Q: What does HSE06 hybrid DFT give for the (100) face of Cd3BeTe4 [I-42m] (12.5 Å thin film)?
A: The mean distance to the nearest neighbour is 2.567 Å, the distance between the film's outermost nuclei is 13.07 Å and the shortest distance between two atoms is 2.375 Å.

Task: estimate the r2SCAN meta-GGA result for the (100) face of Cr2Y2CSi2 [C2/m] (4.3 Å thin film).
Answer: mean distance to the nearest neighbour 2.229 Å, distance between the film's outermost nuclei 3.437 Å and shortest distance between two atoms 1.894 Å

Q: What does r2SCAN meta-GGA give for the (001) face of CrW2 [Cmcm] (8.7 Å thin film)?
A: The mean distance to the nearest neighbour is 2.590 Å, the distance between the film's outermost nuclei is 6.544 Å and the shortest distance between two atoms is 2.530 Å.

Q: What does r2SCAN meta-GGA give for the (10-10) surface of MgVN2 [R-3m] (5.8 Å film)?
A: The mean distance to the nearest neighbour is 1.903 Å, the distance between the film's outermost nuclei is 5.067 Å and the shortest distance between two atoms is 1.634 Å.